Calculated properties

ScGe (Cmcm)
functional: r2SCAN
volume per atom: 19.1 Å3/atom

Cd2Hg2ZnS5 (R3m)
functional: r²SCAN+D4
volume per atom: 24.2 Å3/atom

ordered In$_{0.5}$Al$_{0.5}$P (I$\bar{4}$2d, tetragonal)
functional: LAK
volume per atom: 23.5 Å3/atom

Mg2Si2PAs3 (C2)
functional: r²SCAN+rVV10
volume per atom: 22.5 Å3/atom